{"compound": "Ba3Rh(CN)3", "space_group": "P63/m", "method": "r2SCAN", "formation energy [eV per atom]": -0.74}